Computed values

compound	case	method	remark	result
clean ZrN(100) surface after uptake of 1.2 S atoms/nm²	reaction H2S(g) → S(surface) + H2(g), 0.84 nm² cell	r2SCAN+rVV10	not checked against measurements	mean ΔE_rxn from zero up to this coverage -1.85 eV
Ge(100)-(2×1), with one Cl on each dimer atom, after adsorbing 1.6 O per nm²	reaction H2O(g) → O(surface) + H2(g), 1.28 nm² cell	HSE06//r2SCAN+rVV10	r2SCAN+rVV10 missed its lab check on metals; a rebuilt layer, which a real surface needn't reach	mean ΔE_rxn from zero up to this coverage 0.30 eV
clean GaAs(110) surface after uptake of 8.9 H atoms/nm²	reaction H(g) → H(surface), 1.35 nm² cell	rev-vdW-DF2//r2SCAN+rVV10	r2SCAN+rVV10 missed its lab check on metals	mean ΔE_rxn from zero up to this coverage -2.51 eV
reconstructed bare β-Si3N4(0001) after substitution of Br for N (2.0 N sites per nm², 3 Br per site)	reaction N(surface) + 3 HBr(g) → 3 Br(surface) + NH3(g), 1.50 nm² cell	HSE06//r2SCAN+rVV10	not checked against measurements; a rebuilt layer, which a real surface needn't reach; its edge-sharing tetrahedra may be unusually reactive	mean ΔE_rxn from zero up to this coverage -6.87 eV; mean differential reaction energy over the coverage step from 1.3 per nm² to this coverage -7.22 eV